1. (11-20)-oriented ZrTi2 surface (P-6m2, no. 187), film thickness 4.7 Å: DFT-LDA WF 3.7 eV
2. (1 0 0)-oriented Al3P2As surface (Imm2, no. 44), film thickness 5.9 Å: HSE06 hybrid DFT electron affinity 5.0 eV
3. ZnO, (100)-oriented slab, ≈11 Å thick, Zn → Cu substitution at the outermost Zn sites: DFT (PBEsol) (remark: doubtful: a missing or small moment may come from starting with too little spin, or none) WF 5.8 eV
4. MnZnO2 (P1), neutral O vacancy (site 3 of 4), 32-atom cell: DFT (PBE) calculated maximum gap around the Fermi energy 0.754 eV, calculated HOMO-LUMO gap 0.754 eV
5. (11-20)-oriented AgGaSeTe surface (P3m1, no. 156), film thickness 3.8 Å: PET-OMAD-S (machine-learned potential) (remark: doubtful: the cells may differ in a second way, such as a distortion that only some of them made, so their differences needn't come from the stated change) surface energy per unit area -0.1 J/m2
6. (1 1 1)-oriented LuIn3 surface (Pm-3m, no. 221), film thickness 5.2 Å: r2SCAN meta-GGA WF 3.7 eV
7. Pb2SnS2Se (P3m1, no. 156): DFT (PBE) formation energy per atom -0.5 eV atom⁻¹
8. Al3Zn (P6_3/mmc, no. 194): r2SCAN meta-GGA (remark: doubtful: it includes the strain energy of another functional's geometry) mixing energy relative to Al and Zn in the P63/mmc structure 58.51 meV atom⁻¹